{"compound": "SnGeBi4Te8", "system": "Zr substituting for Bi (site 2 of 2) in a sheet, 1 in 8", "method": "DFT-r2SCAN", "energy of substitution [eV]": -1.43}